First-principles data

r²SCAN gives the (2 1 1) facet of tetragonal Ag1 Pd2 Pr2 (space group P4/mbm) a surface energy per unit area of 0.97 J/m².
r²SCAN predicts that V$_{S}^{×}$ in tetragonal ordered Mg$_{0.5}$Hg$_{0.25}$Cd$_{0.25}$S (space group I$\bar{4}$2m) has a change in net magnetic moment per vacancy of 0.00 μ_B.
the study of a defect (r²SCAN, against HSE06's band edges, with one trapped carrier's self-interaction removed) gives Mg$_{i}$ in alpha-PbO2-type MgF$_{2}$ a defect formation enthalpy at mid-gap E$_{F}$ under the growth conditions most favourable to the defect of -1.77 eV and an interstitial E$_{f}$ at E$_{F}$ = E$_{g}$/2 (elemental chemical potential) of -1.77 eV.
HSE06 predicts that tetragonal ordered Mg$_{0.875}$Hg$_{0.0625}$Zn$_{0.0625}$O (space group P4/mmm) has a calculated electronic band gap of 3.04 eV.